Computed values

We ran harmonic transition-state theory on r2SCAN+rVV10//rev-vdW-DF2 on the conversion of adsorbed Ti(NH3)Cl2 to adsorbed Ti(HCl)(NH2)Cl on the N/Ti-terminated TiN(100) surface (remark: the same calculation in rev-vdW-DF2 missed its lab check on barriers) and found that its log10 of the forward rate constant in s⁻¹ (200 °C) is -3.3, its log10 of the forward rate constant in s⁻¹ (300 °C) is -0.4, its log10 of the forward rate constant in s⁻¹ (400 °C) is 1.7 and its log10 of the backward rate constant in s⁻¹ (300 °C) is 12.1.
We ran rev-vdW-DF2 on BH2 on the (111) surface of iridium and found that its net Bader charge on the adsorbate is 0.16 e, its work function change on adsorption (one adsorbate per 1.03 nm²) is -0.25 eV and its highest harmonic wavenumber of the adsorbate is 1748 cm-1.
When the band of the O-H stretch of OH bonded to Al (2 modes per cell) on AlN(0001), with OH on three in four of the top Al atoms and H2O on the rest (1.0 nm² cell) is calculated with PBEsol (remark: not checked against measurements; the slab has an unscreened polarization field), the infrared intensity (per cell, field normal to the surface) is 16 km/mol.
We ran RPBE-D3//r2SCAN+rVV10 on EtCOOH adsorbed on Si(100)-(2×1), with one OH and one H on each dimer, and every OH on the same side of the row (coverage 0.85 per nm², intact) (remark: not checked against measurements; at best metastable, as a reacted form is lower in r2SCAN+rVV10) and found that its adsorption energy (negative if bound) is -0.63 eV.